First-principles data

CaY14HfON15 (Imm2) | r2SCAN+rVV10 | magnetic moment 0.0 μB/atom
Ni6PtSb (Fm-3m) | r²SCAN | magnetic moment 0.5 μB/atom
Y7Cu16Sc8AsTe32 (Cm) | HSEsol | magnetic moment 0.0 μB/atom
Y6HfN6F2 (R-3m) | r2SCAN+rVV10 | magnetic moment 0.0 μB/atom
ScHf2Ti3N6 (C2/m) | r²SCAN | magnetic moment 0.0 μB/atom
Li11Mg6Al15As4Se8S20 (P-42m) | r²SCAN | magnetic moment 0.0 μB/atom
(NO2)8(PClF5)(PF6)7 (Amm2) | HSE06+D3 | magnetic moment 0.0 μB/atom
ordered Mg0.75Cd0.25VF4 (Cmmm) | r2SCAN+U | magnetic moment 0.0 μB/atom
K2Cu3SnO6 (P-3m1) | r2SCAN+U+rVV10 | magnetic moment 0.0 μB/atom
Li2ZrO3 (C2/m) | r²SCAN | magnetic moment 0.0 μB/atom
Cs15Na5CoMo9O40 (P1) | r2SCAN+U (remark: the magnetic order is undecided) | magnetic moment 0.0 μB/atom
RbSr2Mo2O8(OH)·H2O (Cm) | r²SCAN | magnetic moment 0.0 μB/atom
FeIr4B2 (P-3m1) | r²SCAN | magnetic moment 0.0 μB/atom
CaHf2B6 (P6/mmm) | r²SCAN | magnetic moment 0.0 μB/atom
Cd4Te3S (I-42m) | r²SCAN | magnetic moment 0.0 μB/atom
TaNb3Fe4Ru4Al4 (P-43m) | r²SCAN | magnetic moment 0.0 μB/atom
Pd3Bi (Pmma) | r²SCAN | magnetic moment 0.0 μB/atom
Sr4Hf3Si(BO3)8 (P-1) | r2SCAN+rVV10 | magnetic moment 0.0 μB/atom
KLa5Th2O2 (C2/m) | r2SCAN+rVV10 | magnetic moment 0.0 μB/atom
Li3Ta6W2Ir8Al5Sn3 (R3m) | r²SCAN | magnetic moment 0.0 μB/atom
Zn4AlAsS4 (I-4) | r²SCAN | magnetic moment 0.0 μB/atom
Hf2SnO5 (P-1) | r²SCAN | magnetic moment 0.0 μB/atom
Ti3BeGe4Sb2 (Cmcm) | r²SCAN | magnetic moment 0.0 μB/atom
Ga7P7H3Cl3 (C2/m) | r2SCAN+rVV10 | magnetic moment 0.0 μB/atom